Computed values

formula & system & theory & remark & oxygen-17 quadrupolar coupling C_Q [MHz] \\
\hline
amorphous InGaZnO4 & O atom (bonded to 2 In and 1 Ga; 3.07 Å from the defect) at an O vacancy holding one H (charge -1; as H on metal; the missing O was bonded to 3 In and 1 Ga; nearest metals Ga at 1.5 Å, Zn at 1.9 Å, Ga at 2.2 Å, Zn at 3.2 Å and Ga at 3.3 Å) & HSE06 on r2SCAN geometries & such values missed their lab check; a learned potential made the glass; metals trap two of the electrons, and in HSE06 such forms are almost never as stable as charge +1 & -5.64 \\